Calculated properties

According to DFT (PBEsol), CdGaSbTe (#160) (biaxially strained by +0.75% in the (0001) plane) has a lowest zone-centre optic mode frequency (negative when imaginary) of 33.88 cm⁻¹.